Computed values

formula; method; result
Mo Σ3(111) GB + C_i (site 3, 2× cell); r²SCAN; "segregation energy per point defect -1.04 eV; grain boundary energy per unit area 1.58 J/m²; excess volume 0.464 Å; specific resistance 0.885 fΩ m²"
(20-23) grain boundary in ruthenium with oxygen occupying interstitial position 1; r²SCAN; "segregation energy per point defect -2.59 eV; grain boundary energy per unit area 0.39 J/m²; excess volume 0.412 Å; specific resistance 0.741 fΩ m²"
Σ11(113) GB in Co with interstitial B at site 1; r2SCAN (VASP, cutoff ev: 450, mesh ang: 32); "segregation energy per point defect -1.62 eV; grain boundary energy per unit area -1.98 J/m²"
Σ5(310) Mo GB with O_Mo at the compressed site; r2SCAN (our DFT code, on a learned potential's structure, mesh ang: 24); segregation energy per point defect -2.33 eV
W Σ3(111) GB with interstitial H at site 1; r2SCAN (VASP, on a learned potential's structure, cutoff ev: 450, mesh ang: 32, semicore: True); "segregation energy per point defect -1.13 eV; grain boundary energy per unit area 1.60 J/m²"
Σ3(112) GB of Rh with S_i at site 1 and Cl_i at site 3; PET-MAD (a learned potential); "segregation energy per point defect -1.07 eV; grain boundary energy per unit area -1.08 J/m²; excess volume 2.36 Å"
Σ27(115) iridium grain boundary with boron segregated to interstitial position 1, sulfur to the spacious substitutional position and silicon to the tight one; PET-MAD (a learned potential, grain ang: 18, relaxed ang: 12); "segregation energy per point defect -1.35 eV; grain boundary energy per unit area -0.21 J/m²; excess volume 1.23 Å"
W Σ3(111) GB with interstitial C at site 1; r²SCAN; "segregation energy per point defect -2.68 eV; grain boundary energy per unit area 0.15 J/m²; excess volume 0.428 Å"
Σ11(113) GB in Rh with interstitial H at site 1; r2SCAN (VASP, on a learned potential's structure, grain ang: 15, mesh ang: 45, relaxed ang: 9); "segregation energy per point defect -0.17 eV; grain boundary energy per unit area 0.29 J/m²"
W Σ3(111) GB (model 2, W vacancy at the tight site); r2SCAN (our DFT code, on a learned potential's structure, mesh ang: 32, spin orbit: True); segregation energy per point defect -4.35 eV
Σ13(510) grain boundary in Cu (second structure) with O at interstitial site 2; r2SCAN+rVV10 (VASP, on a learned potential's structure, cutoff ev: 450, mesh ang: 32); "segregation energy per point defect -0.98 eV; grain boundary energy per unit area 0.65 J/m²"
a Σ27(115) grain boundary in Co with Si for its tight atom; r2SCAN (VASP, cutoff ev: 450, mesh ang: 32); segregation energy per point defect -0.27 eV